DFT results

We ran r2SCAN on intermetallic BaCuGa6 (P4/mmm) and found that its real part of the relative permittivity at 633 nm is -2.6 and its imaginary permittivity ε″ at 633 nm is 21.
We ran r2SCAN on ScMg2SnC (P4/mmm) and found that its real part of the relative permittivity at 633 nm is -2.6 and its imaginary permittivity ε″ at 633 nm is 9.9.
We ran r2SCAN on VNiRuGa (I-4m2) and found that its real part of the relative permittivity at 633 nm is 15 and its imaginary permittivity ε″ at 633 nm is 37.
When the barium gallium silicide Ba2Ga7Si (P-4m2) is calculated with r2SCAN, the real part of the relative permittivity at 633 nm is -0.20 and the imaginary permittivity ε″ at 633 nm is 26.
When CaZnGa2 (Cmcm) is calculated with r2SCAN, the real part of the relative permittivity at 633 nm is -3.2 and the imaginary permittivity ε″ at 633 nm is 29.
When intermetallic MgNbRu2 (Fm-3m) is calculated with r2SCAN, the real part of the relative permittivity at 633 nm is 13 and the imaginary permittivity ε″ at 633 nm is 29.
We ran r2SCAN on intermetallic Co4InSn6 (I-42m) and found that its real part of the relative permittivity at 633 nm is 13 and its imaginary permittivity ε″ at 633 nm is 20.
When intermetallic ScMgZnGa (F-43m) is calculated with r2SCAN, the real part of the relative permittivity at 633 nm is 3.2 and the imaginary permittivity ε″ at 633 nm is 17.
When intermetallic Ca8MgAu2 (C2/m) is calculated with r2SCAN, the real part of the relative permittivity at 633 nm is -9.2 and the imaginary permittivity ε″ at 633 nm is 7.2.
When intermetallic Y4Co3Ga16 (P4/mmm) is calculated with r2SCAN, the real part of the relative permittivity at 633 nm is 5.0 and the imaginary permittivity ε″ at 633 nm is 31.
We ran r2SCAN on intermetallic Ni8Sn (I4/mmm) and found that its real part of the relative permittivity at 633 nm is -12 and its imaginary permittivity ε″ at 633 nm is 19.
When Ca2Mn2Si2C (I4/mmm) is calculated with r2SCAN+rVV10, the real part of the relative permittivity at 633 nm is 2.6 and the imaginary permittivity ε″ at 633 nm is 15.
When intermetallic YbPdPb (P-62m) is calculated with r2SCAN, the real part of the relative permittivity at 633 nm is -4.9 and the imaginary permittivity ε″ at 633 nm is 23.
When intermetallic Ca3Cu3Al8 (C2/m) is calculated with r2SCAN, the real part of the relative permittivity at 633 nm is -6.4 and the imaginary permittivity ε″ at 633 nm is 26.
We ran r2SCAN on the magnesium copper silicide MgCuSi (P4/nmm) and found that its real part of the relative permittivity at 633 nm is -1.2 and its imaginary permittivity ε″ at 633 nm is 5.9.
We ran r2SCAN on Nb3MnGa2C2 (P3m1) and found that its real part of the relative permittivity at 633 nm is 6.6 and its imaginary permittivity ε″ at 633 nm is 21.